{"formula": "an isolated pair of neutral Kr and Bi atoms", "case": "lowest electronic state found, classical scattering by the repulsive part of the potential, by centre-of-mass energy", "xc": "scalar-relativistic Hartree-Fock", "remark": "not checked against measurements", "momentum transfer cross-section σmt at a collision energy of 100 eV [Å²]": 5.87, "momentum transfer cross-section σmt at a collision energy of 300 eV [Å²]": 3.62, "momentum transfer cross-section σmt at a collision energy of 1000 eV [Å²]": 2.03, "momentum transfer cross-section σmt at a collision energy of 3000 eV [Å²]": 1.10}
{"formula": "Cl/NiAl(110) with 8.7 Cl atoms nm⁻² adsorbed on the originally clean surface", "case": "0.92 nm² cell", "xc": "r2SCAN+rVV10", "mean Bader charge (added Cl bonded to 2 Al and 1 Ni) [e]": -0.76, "mean Cl-Ni bond length (added Cl bonded to 2 Al and 1 Ni) [Å]": 2.340, "mean Cl-Al bond length (added Cl bonded to 2 Al and 1 Ni) [Å]": 2.482}
{"formula": "an isolated pair of neutral Sr and Re atoms", "case": "lowest electronic state found", "xc": "scalar-relativistic r2SCAN", "highest occupied orbital eigenvalue εH at 1.4 Å [eV]": -4.31, "highest occupied orbital eigenvalue εH at 1.5 Å [eV]": -3.73, "highest occupied orbital eigenvalue εH at 1.6 Å [eV]": -3.22, "highest occupied orbital eigenvalue εH at 1.8 Å [eV]": -2.62, "highest occupied orbital eigenvalue εH at 2 Å [eV]": -3.71, "highest occupied orbital eigenvalue εH at 2.2 Å [eV]": -3.50}
{"formula": "CH2N* → HCN* + H* on Cu(111)", "xc": "RPBE//rev-vdW-DF2", "remark": "not checked against measurements", "reaction energy at infinite separation of the adsorbed species [eV]": 0.43}
{"formula": "an adlayer of chd on Ru/Si-terminated CsCl-type RuSi(110)", "case": "1.7 nm² cell, chd: 1,3-cyclohexadiene", "xc": "RPBE//rev-vdW-DF2", "remark": "not checked against measurements; a forced packing, past saturation", "mean adsorption energy (per adsorbate, negative for favorable adsorption) at a surface density of 2.9 nm⁻² [eV]": 0.58}
{"formula": "the reaction SiF* + H* → HF* + Si* on Si/Ti-terminated Ti5Si3(0001)", "xc": "rev-vdW-DF2", "remark": "not checked against measurements; the program warned about an electronic state", "reaction energy at infinite separation of the adsorbed species [eV]": 2.15}
{"formula": "pristine (010) facet of Pnma NiSi (smallest lattice constant b)", "case": "surface Ni atom (bonded to 5 Si, and to Mo of the adsorbate; level with the adsorbate-free surface's top heavy atom) beside reacted Mo(CO)6 (split into C5MoO5 (on Ni and Si) and CO (on Ni)), coverage 0.89 per nm²", "xc": "r2SCAN ΔSCF on r2SCAN+rVV10 geometries", "remark": "its lab check passed, but had no case like this; the thin slab distorts; the surface is metastable, as it has a lower form; other products may be lower", "Ni 2p3/2 BE shift from the substrate signal [eV]": -0.96, "Ni 2p3/2 CLS in the initial-state approximation, relative to the substrate peak [eV]": -0.76, "Ni 2p3/2 XPS shift due to final-state effects, measured from the substrate's own peak [eV]": -0.20}
{"formula": "gas-phase reaction MoF5(SH) → MoF5 + SH", "xc": "a collision-limit estimate on ωB97M-V//PBE0-D3(BJ)", "remark": "not checked against measurements", "log₁₀ of the upper-bound high-pressure-limit rate coefficient in s⁻¹ at 200 °C": 7.0, "log₁₀ of the upper-bound high-pressure-limit rate coefficient in s⁻¹ at 300 °C": 9.0, "log₁₀ of the upper-bound high-pressure-limit rate coefficient in s⁻¹ at 400 °C": 10.4}
{"formula": "SiH3OC(CH3)(CHC(CH3)(O)) adsorbed on Ir(111)", "xc": "detailed balance with unit sticking on r2SCAN+rVV10//rev-vdW-DF2", "remark": "the same calculation in rev-vdW-DF2 missed its lab check on binding energies; a lower, chelated state may have been missed", "log10 of the desorption rate constant in s⁻¹ at 200 °C": -2.4, "log10 of the desorption rate constant in s⁻¹ at 300 °C": 1.2, "log10 of the desorption rate constant in s⁻¹ at 400 °C": 3.8}
{"formula": "dissociative electron capture by gaseous SnClBr to give SnCl + Br⁻", "xc": "B2GP-PLYP-D3(BJ)//ωB97X-D3(BJ)", "remark": "not checked against measurements", "reaction threshold energy from thermochemistry at 0 K [eV]": 0.16}
{"formula": "gaseous CCl2I2", "case": "name: dichlorodiiodomethane", "xc": "CCSD(T)//ωB97X-D3(BJ)", "remark": "not checked against measurements", "adiabatic IE with rearrangement upon ionization [eV]": 9.24, "VEA [eV]": 0.99, "adiabatic electron affinity (AEA) [eV]": 1.79}
{"formula": "Al(CH3)3* → Al(CH3)2* + CH3* on the Al/Co-terminated CoAl(110) surface with 14.3 preadsorbed Al atoms/nm²", "case": "0.91 nm² cell", "xc": "RPBE//rev-vdW-DF2", "remark": "an adsorbed state may be short-lived; it may split as it lands; no saddle, as the path falls straight to the products; DFT didn't follow the whole path; the top lies below the separated reactants or products", "E_max(proposed path) − E(adsorbed reactant) [eV]": -0.13}